First-principles data

With r²SCAN, we obtain for Ni2AgCu2Al5 [C2/m, no. 12] (under biaxial strain of -1.2% in the (010) plane) a longest distance from Ni to its first shell of neighbours of 2.723 Å and a strain normal to the (010) plane of 0.709 %. Calculations on pyrite-type GeN2 (uniaxial [111] strain of -3%) with PBEsol+D3(BJ) yield an electron effective mass of 0.44 electron masses. With r²SCAN, we obtain for Ge4Sn4S2Te5Se [P2/m, no. 10] (under biaxial strain of -1.5% in the (001) plane) a longest distance from S to its first shell of neighbours of 2.798 Å and a strain normal to the (001) plane of 1.343 %. Calculations on LiNbIrTl [F-43m] (on the lattice of LiNbIrAl) with LDA (VWN) yield a hole mass (harmonic mean over directions) of 0.226 m_e. Calculations on CaCoAgSi2 [I-4m2, no. 119] (fixed CaCoCuSi2 cell) with LDA yield a density of states within about 0.2 eV of the Fermi level of 0.710 states/eV per atom, a spin polarisation near the Fermi level of -1.27 % and a largest spin moment on one atom of 0.133 μB. With HSE06+D3, we obtain for GeCl3 [R-3, no. 148] (at 2 GPa) a theoretical band gap of 4.95 eV. Calculations on BeNa2F4 [I-42m, no. 121] with PBEsol+D3(BJ) (remark: doubtful: it includes the strain energy of another functional's geometry) yield a formation energy of -2.91 eV per atom. Calculations on As2TeSeBr2 [Pm, no. 6] (Pm-ordered, unlike-pair fraction 46%) with rVV10 yield a volume of 28.8 Å³ per atom. With revTPSS, we obtain for nickeline (NiAs) (+3% biaxial (10-10) strain at constant perpendicular cell length) a theoretical band gap of 0.00 eV. In the lab, unstrained NiAs (niccolite, P63/mmc) shows a band gap of 0 eV (metallic, no gap). With HSE06, we obtain for Ge4SPoTe2 [Fmm2, no. 42] (under biaxial strain of +1.6% in the (001) plane) a longest distance from Po to its first shell of neighbours of 3.126 Å and a strain normal to the (001) plane of -1.129 %. With PBEsol, we obtain for Co6IrPt [P4/mmm, no. 123] a magnetic moment of 1.24 μB per atom. With r2SCAN+D3(BJ), we obtain for Hf3PtSe8 [P-3m1, no. 164] (under biaxial strain of -3% in the (0001) plane) a volume of 23.2 Å³ per atom.